| compound | symmetry | case | theory | remark | result |
|---|---|---|---|---|---|
| manganese iron germanide Mn$_{2}$Fe$_{3}$Ge | P6$_{3}$/mmc, No. 194 | - | DFT (r2SCAN) | - | formation energy -0.02 eV/atom |
| barium cerium sulfide Ba$_{3}$CeS$_{7}$ | Imm2, No. 44 | - | strained cells' levels (r2SCAN, without spin-orbit coupling) | - | electrons' deformation potential 0.6 eV |
| Ag$_{2}$HgSe$_{2}$SiTe$_{2}$ | C2, No. 5 | - | HSEsol | - | calculated least direct gap 1.18 eV; calculated band gap with spin-orbit coupling 1.02 eV; density 6.42 g/cm³; energy above competing phases 54 meV/atom |
| CaO$_{5}$SiSn | C2/c, No. 15 | - | DD-RSH-CAM with spin-orbit coupling | - | calculated excess of the least direct gap over the band gap by DD-RSH-CAM 0.15 eV |
| scandium titanium nitride Sc$_{3}$TiN$_{4}$ | Cmmm, No. 65 | spin-orbit: if heavy | r2SCAN with the coupling to phonons | - | Sommerfeld coefficient γ in r2SCAN, with any correction for spin-orbit coupling 4.37 mJ/(mol K²) |
| barium copper oxide Ba$_{2}$Cu$_{3}$O$_{5}$ | Cmmm, No. 65 | - | Boltzmann equation in the hybrid HSE06 | without scattering by spins | ratio of the best direction's lattice thermal conductivity to the worst's at 300 K by the Boltzmann equation in HSE06 2.14; lattice thermal conductivity in its worst direction at 300 K by the Boltzmann equation in HSE06 3.15 W/(m K); mean lattice thermal conductivity in HSE06 at 300 K 4.99 W/(m K) |
| Sc3IrZn2 | P-3m1 | (02-21) surface | DFT (r2SCAN) | - | surface energy 1.64 J/m2 |
| Nb3TeI7 | R3m | - | DD-r2SCANH with spin-orbit coupling | - | excess of the least direct gap over the band gap by DD-r2SCANH 0.06 eV |
| melilite-type Be$_{2}$O$_{7}$SiY$_{2}$ | - | - | DFT (r2SCAN) | - | electronic permittivity by r2SCAN 3.39 |
| La3InTe6 | Cmc21 | - | AMSET without the carriers' screening of phonons (r2SCAN's bands fitted to HSE06's, with spin-orbit coupling) | - | share of polar phonons in the pure crystal's scattering of electrons at 900 K 97 %; ratio of the best axis's peak power factor with electrons at 900 K by AMSET to the worst axis's at that doping 5.1; peak power factor with electrons at 900 K by AMSET along the best axis 10.6 μW/(cm K²); conductivity with 10¹⁹ electrons per cm³ at 900 K by AMSET 9 S/cm; mobility with 10¹⁹ electrons per cm³ at 900 K by AMSET 6 cm²/(V s) |
| HfMn3 | P3m1 | - | r2SCAN+DMFT at 600 K with a fixed double counting | - | daylight transmittance of a metal's 10 nm film by DMFT 18 %; paramagnet's gap in DMFT's optics 0.0 eV; weight of the conductivity under 0.5 eV by DMFT, as a share of the bands' 85 %; absorption coefficient at 5000 nm by DMFT 26.8 per μm; reflectance at 5000 nm by DMFT 83 %; solar absorptance of a flat surface by DMFT 35.3 % |
| lutetium platinum nitride Lu$_{2}$PtN$_{2}$ | I4/mmm, No. 139 | - | DFT (r2SCAN) | - | density 13.63 g/cm³; energy above competing phases 25 meV/atom; cohesive energy 6.44 eV/atom; states at Fermi level 0.10 per eV per atom |